[r2SCAN] intermetallic Ba₃ScZn₄ (space group P4/mmm, No. 123): resistivity times mean free path along worst axis = 46.3 ×10⁻¹⁶ Ω m²
[r2SCAN] FePd8Ag2 (space group C2/m): resistivity times mean free path along worst axis = 17.8 ×10⁻¹⁶ Ω m², spin polarisation of current = 57 %
[r2SCAN+rVV10] palladium gallium telluride (Pd₂GaTe₃) (space group P-3m1, No. 164): resistivity times mean free path along worst axis = 32.0 ×10⁻¹⁶ Ω m²
[r2SCAN+rVV10] Ba₆SbSe₂I₃ (space group C2/m, No. 12): resistivity times mean free path along worst axis = 39.0 ×10⁻¹⁶ Ω m²
[r2SCAN] intermetallic ScHf₃Zr₂ (space group P-62m, No. 189): resistivity times mean free path along worst axis = 22.4 ×10⁻¹⁶ Ω m²
[r2SCAN] Sc3NiIr2 (space group P-3m1): resistivity times mean free path along worst axis = 26.7 ×10⁻¹⁶ Ω m²
[r2SCAN+rVV10] chromium vanadium telluride (CrV₂Te₆) (space group C2/m, No. 12): resistivity times mean free path along worst axis = 63.7 ×10⁻¹⁶ Ω m², spin polarisation of current = -41 %
[r2SCAN+U] europium vanadium fluoride (EuVF₆) (space group R-3, No. 148): resistivity times mean free path along worst axis = 139 ×10⁻¹⁶ Ω m², spin polarisation of current = 100 %